Computed values

Zn/V co-doped zinc-blende AlN (25% Zn and 12.5% V, as fractions of cation sites), stress-free, Al₃₀Zn₁₂V₆N₄₈ SQS supercell, one configuration / r2SCAN (remark: not checked against measurements) / unit-cell edge length a: 4.435 angstrom
vacancy-compensated In-doped Pca2₁ ZrO₂, In on 6.25% of cation sites and vacancies on 1.56% of O sites, (111) film, biaxial strain ε = +2%, one quasi-random cation arrangement in a Zr₃₀In₂O₆₃ cell / r²SCAN+rVV10 (remark: not checked against measurements) / unit-cell edge length a: 5.322 angstrom / lattice constant b: 5.110 angstrom / lattice constant c: 5.123 angstrom
wurtzite GaN alloyed with Mg and Ge at 25% and 25% of the cation sites, respectively, stress-free, Ga₂₄Mg₁₂Ge₁₂N₄₈ SQS supercell, one configuration / PBEsol (remark: not checked against measurements) / unit-cell edge length a: 3.217 angstrom / lattice constant c: 5.195 angstrom
layered hexagonal AlN alloyed with Mg and Ti (12.5% and 12.5% of the cation sublattice, respectively), flat layers imposed, stress-free, Al₃₆Mg₆Ti₆N₄₈ SQS supercell, one configuration / LDA (remark: not checked against measurements) / unit-cell edge length a: 3.329 angstrom / lattice constant c: 4.137 angstrom
perovskite SrHfO3 with 1 Mg for Hf and 2 Nb for Hf in 8 formula units, lowest arrangement found, stress-free, space group P-1, pseudocubic axes a ≤ b ≤ c / PBEsol (remark: not checked against measurements) / unit-cell edge length a: 4.036 angstrom / lattice parameter b: 4.038 angstrom / lattice parameter c: 4.046 angstrom / V_f.u.: 65.93 Å^3 / mean bridging-anion bond angle between neighbouring octahedra: 158.5 degrees / maximum lattice angle deviation from 90°: 0.3 degrees
wurtzite GaN doped with 50% Sc on the cation sites, (0001) film, biaxial strain ε = +1%, one quasi-random cation arrangement in a Ga₂₄Sc₂₄N₄₈ cell / PBEsol (remark: not checked against measurements) / unit-cell edge length a: 3.414 angstrom / lattice constant c: 4.994 angstrom
rock salt-type GaN:Yb (8.33% of cations), stress-free, Ga₄₄Yb₄N₄₈ SQS supercell, one configuration / r2SCAN (remark: not checked against measurements) / unit-cell edge length a: 4.279 angstrom
planar-constrained hexagonal h-GaN with 16.7% of the cations replaced by La, epitaxially strained to the (0001) plane of the wurtzite phase at +3% biaxial strain, single Ga₄₀La₈N₄₈ SQS / LDA (remark: not checked against measurements) / unit-cell edge length a: 3.384 angstrom / lattice constant c: 5.020 angstrom